DFT results

Calculations on CaKPS4 (P21/m) with r2SCAN with spin–orbit coupling yield a valence spin splitting of 0.00 meV, a valence spin splitting coefficient α of 0.00 eV Å, a conduction spin splitting of 0.00 meV and a conduction spin splitting coefficient α of 0.00 eV Å.

With r²SCAN, we obtain for CrNbTa2 (P4/mmm) a resistivity times mean free path along worst axis of 12.7 ×10⁻¹⁶ Ω m².

Calculations on Ti3Te5 (P-1) with r2SCAN+rVV10 yield a bulk modulus of 46 GPa.

With r²SCAN, we obtain for Rh2VCa (P4/mmm) a wavelength (dip in reflectance) of 700 nm and a reflectance (dip in reflectance) of 54 %.